{"compound": "adsorbate-free wurtzite-structure ZnO(10-10)", "system": "ordered monolayer of the thiol C11H24S (R-SH → RS* + H*, R = undecyl, H* on a surface anion)", "method": "optB88-vdW on rev-vdW-DF2 geometries", "remark": "not checked against measurements; a small difference, which magnifies errors", "grafting energy per additional molecule between grafting densities of 2.98 and 3.98 nm⁻² (negative = favourable) [eV]": -3.0, "grafting energy per additional molecule between grafting densities of 3.98 and 4.47 nm⁻² (negative = favourable) [eV]": -2.2}
{"compound": "reaction 2 NiCp(NO)(g) + 5 [Al(CH3)2Cl]2(g) + 25/2 H2(g) → Ni2Al3(s) + 2 AlCp(g) + 5 Al(CH3)Cl2(g) + 15 CH4(g) + 2 NH3(g) + 2 H2O(g)", "method": "ωB97M(2) with measured sublimation enthalpies and rev-vdW-DF2's formation energy of the solid", "remark": "the same calculation in ωB97M-V missed its lab check", "ΔH_rxn(298 K) [eV]": -8.49}
{"compound": "orthorhombic ZrSi2 (zirconium silicide)", "space_group": "Cmcm", "system": "C49 phase (c < a < b setting), (100)[001] shear, remaining stress components relaxed to zero", "method": "r²SCAN", "effective elastic constant of the slowest sound wave at shear strain γ = 7% [GPa]": 64.9, "effective elastic constant of the slowest sound wave at shear strain γ = 10.5% [GPa]": 55.4}
{"compound": "tetragonal IrO2 (iridium oxide)", "space_group": "P4_2/mnm", "system": "solute Co atoms, chemical potentials bounded by the elemental phases or spontaneous vacancy formation, competing compounds not considered", "method": "RPBE on r²SCAN geometries", "remark": "not checked against measurements", "Ir-rich equilibrium activation enthalpy of interstitial diffusion, with its most stable site as the zero of energy [eV]": 3.48, "O-rich equilibrium activation enthalpy of interstitial diffusion, with its most stable site as the zero of energy [eV]": 5.30}
{"compound": "AlN", "space_group": "F-43m", "system": "C on Al's site at the intrinsic stacking fault on (111), charge +1", "method": "r²SCAN (VASP)", "Q_Bader(C), site nearest the fault plane [e]": 1.0, "d_min(C–N) at the site closest to the fault plane [Å]": 1.558, "off-site shift Δr(C) at the site closest to the fault [Å]": 0.01, "Bader charge on C in the bulk-like region far from the fault [e]": 1.0, "d_min(C–N) far from the fault [Å]": 1.578, "off-center displacement of C far from the fault [Å]": 0.00}
{"compound": "beta-Ga2O3", "space_group": "C2/m", "system": "Os on Ga's site, charge +1, spin 1, on the Ga site with 6 O at a mean 2.00 Å, about Cs symmetry, nucleus: O with 2 Ga at 1.88 Å and 1 Os at 1.96 Å, 1.96 Å from the atom with the most spin", "method": "HSE", "smallest-magnitude principal value of the ¹⁷O hyperfine tensor [MHz]": -1.18, "intermediate-magnitude principal value of the ¹⁷O hyperfine tensor [MHz]": 6.96, "¹⁷O principal hyperfine coupling constant (largest in magnitude) [MHz]": -15.9, "core-polarization contribution to the ¹⁷O isotropic hyperfine coupling constant [MHz]": 7.32}
{"compound": "Ru(0001), with a quarter layer of O in hcp hollows (2×2)", "system": "Zn atom (bonded to 2 C, and to Ru of the surface) of intact adsorbed ZnMe2, coverage 0.99 per nm²", "method": "r²SCAN ΔSCF on r²SCAN+rVV10 geometries", "remark": "not checked against measurements; at best metastable, as a reacted form is lower", "core-level Zn 2p3/2 binding-energy shift (relative to Zn bonded to 2 C in gaseous ZnMe2, after adding the adsorbate-free surface's work function) [eV]": -2.15, "initial-state part of the Zn 2p3/2 shift (relative to Zn bonded to 2 C in gaseous ZnMe2, after adding the adsorbate-free surface's work function) [eV]": 0.53, "final-state (screening) part of the Zn 2p3/2 shift (relative to Zn bonded to 2 C in gaseous ZnMe2, after adding the adsorbate-free surface's work function) [eV]": -2.68}
{"compound": "amorphous In-Ga-Zn oxide (In:Ga:Zn = 3:1:2)", "system": "H atom (of a hydroxyl; nearest O at 0.980 and 2.15 Å; its O has Zn at 2.11 Å (which has 4 O), In at 2.17 Å (5 O), In at 2.34 Å (6 O)) at interstitial H (charge +1; as a hydroxyl; nearest metals Zn at 2.4 Å, In at 2.5 Å, Zn at 2.7 Å, In at 2.8 Å and Ga at 2.8 Å)", "method": "LAK on r²SCAN geometries", "remark": "such values missed their lab check, which had only other elements; a learned potential made the glass", "C_Q (e²qQ/h) of ²H [MHz]": 0.253, "electric field gradient asymmetry parameter": 0.05}
{"compound": "am-In2O3", "system": "O atom (neighbours In at 2.09 Å (which has 6 O), In at 2.09 Å (6 O), In at 2.11 Å (5 O); 3.87 Å from the defect) at an O vacancy holding one H (charge -1; as H on metal; the missing O was bonded to 3 In; nearest metals In at 1.7 Å, In at 1.9 Å, In at 2.2 Å, In at 3.3 Å and In at 3.7 Å)", "method": "HSE06 on r²SCAN geometries", "remark": "such values missed their lab check; a learned potential made the glass; the structure isn't a minimum in HSE06; it may ionize in a larger cell; metals trap two of the electrons, and in HSE06 such forms are almost never as stable as charge +1; the sign means little, as η is near 1", "C_Q(¹⁷O) [MHz]": -1.66, "electric field gradient asymmetry parameter": 0.95}
{"compound": "clean C54 TiSi2(001) surface", "system": "Cl atom (bonded to Ti of the surface) of reacted SiMeCl3 (split into CH3Cl2Si (on Si and Ti) and Cl (on Ti)), coverage 0.64 × 10¹⁴ cm⁻²", "method": "r²SCAN ΔSCF on r²SCAN+rVV10 geometries", "remark": "not checked against measurements; the thin slab distorts; the surface is metastable, as it has a lower form; other products may be lower", "core-level Cl 2p3/2 binding-energy shift (relative to Cl bonded to Si in gaseous SiMeCl3, after adding the adsorbate-free surface's work function) [eV]": -4.34, "initial-state part of the Cl 2p3/2 shift (relative to Cl bonded to Si in gaseous SiMeCl3, after adding the adsorbate-free surface's work function) [eV]": -1.48, "final-state (screening) part of the Cl 2p3/2 shift (relative to Cl bonded to Si in gaseous SiMeCl3, after adding the adsorbate-free surface's work function) [eV]": -2.86}
{"compound": "amorphous gallium zinc oxide with an atomic Ga:Zn ratio of 1:2", "system": "9 O atoms (those within 4 Å of the defect) at interstitial H (charge -1; as H on metal; nearest metals Zn at 1.6 Å, Zn at 1.8 Å, Ga at 3.2 Å, Ga at 3.4 Å and Zn at 3.5 Å)", "method": "r²SCAN", "remark": "not checked against measurements; a learned potential made the glass; usually not the lowest form at this charge; includes a lasting rearrangement of the glass; without the cell's charged background, about 0.2 eV higher per unit of positive charge", "initial-state ⟨EB(defect) − EB(no defect)⟩ for the O 1s level of the same atoms [eV]": -0.32}
{"compound": "monoclinic InGaZnO4 (indium gallium zinc oxide)", "space_group": "P2/m", "system": "complex formed by a Zn-on-Ga antisite defect and a Mg-on-Zn substitution, ordered-cation model, N↑ − N↓ equivalent to 1 μB at q = 0 and 0 μB at q = -1", "method": "HSE06 + one-dimensional multiphonon theory", "remark": "other routes probably dominate; such values missed their lab check badly, and real capture can be far faster", "direct multiphonon electron capture cross-section at 300 K, charge state 0 [cm²]": 1.8e-21, "direct multiphonon electron capture cross-section at 150 K, charge state 0 [cm²]": 1.2e-22, "direct multiphonon electron capture cross-section at 450 K, charge state 0 [cm²]": 1.3e-20, "direct multiphonon rate coefficient for electron capture at T = 300 K into the defect with initial charge q = 0 [cm³/s]": 4.3e-14, "local Arrhenius activation energy of the electron-capture cross-section σn at about 300 K, trap charge 0 before capture [eV]": 0.12}
{"compound": "a (001) superlattice of perovskite SrTiO3 and LaScO3", "system": "1 and 1 cation planes in turn, stress-free, space group Pc", "method": "HSE06 on r²SCAN+rVV10 geometries", "remark": "not checked against measurements", "calculated band gap [eV]": 3.8}
{"compound": "HfZrO4", "space_group": "Pc", "system": "Sr on Hf's site next to Ti on Hf's site, polar orthorhombic phase, Hf and Zr in alternate (001) planes, charge -1, spin 1/2, about C1 symmetry, nucleus: Hf with 7 O at 2.04 to 2.27 Å, 3.14 Å from the atom with the most spin", "method": "PBEsol on HSE06 geometries", "remark": "this charge is never the stable one; the isotropic part lacks core polarization", "A_iso(¹⁷⁷Hf) [MHz]": -5.74, "dipolar ¹⁷⁷Hf hyperfine coupling constant T (A∥ = a_iso + 2T) [MHz]": -0.21}
{"compound": "reaction CH2NH2* → CH2* + NH2* on Al-terminated D0₂₃-ZrAl3(110)", "method": "optB88-vdW//rev-vdW-DF2", "remark": "the same calculation in rev-vdW-DF2 missed its lab check", "transition-state energy relative to the adsorbed reactant [eV]": 1.52}
{"compound": "monoclinic HfO2", "space_group": "P2_1/c", "system": "complex formed by a La-on-Hf substitution and a F-on-O substitution, charge -1, spin 1/2, on the O site with 3 Hf at a mean 2.08 Å, about C1 symmetry, nucleus: La with 6 O at 2.22 to 2.43 Å and 1 F at 2.34 Å, part of the defect, 4.23 Å from the atom with the most spin", "method": "PBEsol on HSE06 geometries", "remark": "hardly checked against measurements for such a metal; this charge is never the stable one; the isotropic part lacks core polarization", "isotropic hyperfine constant a_iso of ¹³⁹La [MHz]": -0.48, "¹³⁹La dipolar hyperfine term A_dip (A∥ = A_iso + 2A_dip) [MHz]": 0.30}
{"compound": "clean W(110)", "system": "Cl atom (in Cl4Ta; bonded to Ta, and to W of the surface; one of 3 alike) of reacted TaCl5 (split into Cl4Ta (on W) and Cl (on W)), coverage 0.88 × 10¹⁴ cm⁻²", "method": "r²SCAN ΔSCF on r²SCAN+rVV10 geometries", "remark": "not checked against measurements; other products may be lower", "ΔEB(Cl 2p3/2) + Φ(adsorbate-free surface), relative to the average over 5 Cl bonded to Ta in gaseous TaCl5 [eV]": -2.12, "initial-state part of the Cl 2p3/2 shift (relative to Cl bonded to Ta in gaseous TaCl5, a mean over 5 such atoms, after adding the adsorbate-free surface's work function) [eV]": 0.24, "final-state (screening) part of the Cl 2p3/2 shift (relative to Cl bonded to Ta in gaseous TaCl5, a mean over 5 such atoms, after adding the adsorbate-free surface's work function) [eV]": -2.36}
{"compound": "amorphous indium gallium oxide with an atomic In:Ga ratio of 1:5", "system": "O atom (bonded to 3 Ga; 3.58 Å from the defect) at interstitial H (charge +1; as a hydroxyl; nearest metals Ga at 2.4 Å, Ga at 2.6 Å, Ga at 2.7 Å, In at 2.8 Å and In at 2.9 Å)", "method": "r²SCAN", "remark": "not checked against measurements; a learned potential made the glass; without the cell's charged background, about 0.2 eV higher per unit of positive charge; with the core hole its sign may differ", "O 1s binding energy shift without final-state effects, relative to the O average in the defect-free film [eV]": 0.21, "initial-state contribution to the O 1s binding energy shift, referenced to the same atom with no defect present [eV]": -0.03}
{"compound": "amorphous mixed oxide of indium, gallium and zinc in the atomic proportions 2:3:1", "system": "In atom (neighbours O at 2.11, 2.22, 2.27 and 2.42 Å; nearest metal Zn at 3.22 Å; 2.07 Å from the defect) with the most spin in its sphere at an O vacancy holding one H (charge 0; as H on metal; the missing O was bonded to 1 In, 1 Ga and 1 Zn; nearest metals Ga at 1.9 Å, Zn at 2.0 Å, In at 2.1 Å, In at 3.2 Å and In at 3.2 Å)", "method": "r²SCAN", "remark": "not checked against measurements; a learned potential made the glass; it may ionize in a larger cell; this method's Ga and In couplings were 30 to 70% too small in two measured radicals; the isotropic part lacks core polarization; this form is never the stable one in HSE06", "isotropic part of the ¹¹⁵In hyperfine tensor [MHz]": 7667, "¹¹⁵In A-tensor principal value (smallest by absolute value) [MHz]": 7598, "A_mid(¹¹⁵In) (hyperfine principal value of intermediate magnitude) [MHz]": 7600, "principal value of A(¹¹⁵In) with the largest magnitude [MHz]": 7802}
{"compound": "a (100) superlattice of anatase TiO2 and SnO2", "system": "2 and 2 cation planes in turn, stress-free, space group Pmna", "method": "DD-PBE0 on r²SCAN+rVV10 geometries", "remark": "not checked against measurements", "calculated band gap [eV]": 4.9}
{"compound": "the reaction CH3CH2OH* → CH2CH2OH* + H* on Mo(110) precovered with 2.7 CH2CHCH2 per nm²", "system": "1.12 nm² cell", "method": "rev-vdW-DF2", "TS C···H distance (bond cleavage) [Å]": 1.47, "magnitude of the imaginary frequency at the transition state in the rigid-slab approximation [cm-1]": 1092, "transition-state net Bader charge of the adsorbate [e]": -0.39, "ZPE correction to the forward barrier [eV]": -0.17}
{"compound": "cubic GaP", "system": "Ga monovacancy, N↑ − N↓ equivalent to 1 μB at q = -2 and 0 μB at q = -3", "method": "HSE", "remark": "such values missed their lab check", "emission FWHM at 0 K for electron capture in charge state -2 [eV]": 0.19, "spectral width of the emission at T = 0 K (h⁺ capture, initial q = -3) [eV]": 0.13}
{"compound": "(CH3)2NNH2 on F/Rh(111) at an F precoverage of 9.9 atoms/nm²", "system": "simulation cell of 1.01 nm² in the surface plane", "method": "optB88-vdW//rev-vdW-DF2", "remark": "the same calculation in rev-vdW-DF2 missed its lab check on clean surfaces", "energy of adsorption (negative = exothermic) [eV]": -3.21, "change in adsorbate binding energy from the clean surface (positive = weakened, negative = strengthened) [eV]": -1.49}
{"compound": "amorphous mixed oxide of indium, gallium and zinc in the atomic proportions 1:2:1", "system": "In atom (bonded to 5 O; 2.81 Å from the defect) at interstitial H (charge +1; as a hydroxyl; nearest metals Ga at 2.4 Å, Ga at 2.4 Å, Zn at 2.6 Å, Zn at 2.7 Å and In at 2.8 Å)", "method": "r²SCAN", "remark": "such values missed their lab check, which had only other elements; a learned potential made the glass", "QCC C_Q for In-115 [MHz]": -123, "electric field gradient asymmetry parameter": 0.39}